First-principles data

crystal & space group & system & method & remark & average electron effective mass [m_0] & experiment \\
\hline
C$_{2}$H$_{6}$I$_{5}$SeTa & Cmc2$_{1}$ & - & MS1 & doubtful & 1.85 & - \\
CH$_{4}$N$_{2}$Se & Pmc2$_{1}$ & - & r²SCAN+D3(BJ)-ATM+SOC & - & 2.07 & - \\
Au2GeS4Zn & Pmn21 & - & r2SCAN & - & 0.43 & - \\
C$_{7}$H$_{7}$ClO$_{4}$ & P$\bar{1}$ & - & r²SCAN+D3(BJ) & doubtful & 6.62 & - \\
MgCd$_{4}$Zn$_{2}$Te$_{7}$ & Imm2 & uniaxially strained by +2% along [100] & r2SCAN & - & 0.11 & - \\
tetragonal hafnium dioxide & - & - & GLLB-SC & - & 0.98 & - \\
Pb$_{2}$SnZr$_{3}$O$_{9}$ & P4/mmm & constrained to the Pb$_{2}$SnTi$_{3}$O$_{9}$ lattice & PBEsol & doubtful & 0.23 & - \\
CsCl-type strontium telluride & - & under 1 GPa & LDA & doubtful: the gap is so narrow that the bands may be inverted & 0.35 & - \\
orthorhombic C6H18AlCl3N2 & Pnma & +1% [100] uniaxial strain & HSE06+D3 & - & 1.14 & - \\
Al$_{6}$Te$_{2}$Se$_{3}$S & P3m1 & -1% isotropic strain within the (0001) plane & r²SCAN+D3(BJ) & - & 0.45 & - \\
Pb$_{4}$SSe$_{2}$Te & P$\bar{4}$m2 & - & PBEsol & - & 0.54 & - \\
FrKNaAs & P$\bar{3}$m1 & - & r²SCAN+D3(BJ)+SOC & doubtful: it relaxed to a cell whose proportions differ from the given one's by over 8% & 0.12 & - \\
BaSrZr2O6 & R3m & - & HISS & doubtful: the result may have an error that comes from the set-up or the analysis & 0.59 & - \\
Cs$_{2}$SiS$_{3}$ & C2/m & uniaxially strained by +1% along [100] & r2SCAN & - & 1.48 & - \\
BeHg$_{3}$S$_{4}$ & I$\bar{4}$2m & - & GLLB-SC & - & 0.12 & - \\
LiYRhSb & F$\bar{4}$3m & - & HISS & - & 0.31 & - \\
BaCaBiBr & R$\bar{3}$m & [1$\bar{1}$00] axis strained by -4.5%, remaining dimensions unchanged & r2SCAN & doubtful & 0.69 & - \\
kesterite-type CZGS & - & - & PBEsol & - & 0.12 & - \\
CaInAlF$_{6}$ & P312 & - & PBEsol & - & 0.89 & - \\
CdClI & P21/m & +3.6% uniaxial strain along [001] & r²SCAN+D3(BJ) & - & 0.32 & - \\
Sn$_{3}$ZrS$_{3}$Se$_{5}$ & P3m1 & - & v2-sregTM & - & 0.52 & - \\
germyl chloride (GeH$_{3}$Cl) & Cmc2$_{1}$ & - & HLE17 & - & 0.78 & - \\
carbon ditelluride (CTe$_{2}$) & P4$_{2}$/mnm & under 0.5 GPa & r2SCAN & - & 0.57 & - \\
Tl$_{4}$CdHgSi$_{2}$Se$_{8}$ & P$\bar{4}$2m & constrained to the Tl$_{4}$CdHgSi$_{2}$Te$_{8}$ lattice & r2SCAN & - & 0.46 & - \\
KOsAlH$_{6}$ & P312 & - & LDA & - & 0.88 & - \\
alpha-nickel molybdate & - & +0.8% isotropic strain within the (100) plane & r²SCAN+rVV10 & - & 1.94 & - \\
SbGaO$_{3}$ & Cm & - & LDA (VWN) & - & 0.40 & - \\
CaMg$_{2}$S$_{3}$ & C2/m & - & LDA & doubtful & 0.45 & - \\
MgCdHg4S6 & Cm & -1.6% uniaxial strain along [100] & r2SCAN & - & 0.10 & - \\
tellurium (Te) & P4$_{1}$ & - & TASK & - & 0.54 & Te (P3121): electron mass = 0.08 m_e (density-of-states) \\
Cu$_{2}$ZnCdGa$_{2}$S$_{6}$ & P1 & +2.4% equibiaxial strain in (001), other strain components zero & r2SCAN & - & 0.15 & - \\
LuSb2O4Cl & P4/mmm & - & PBEsol & - & 0.25 & - \\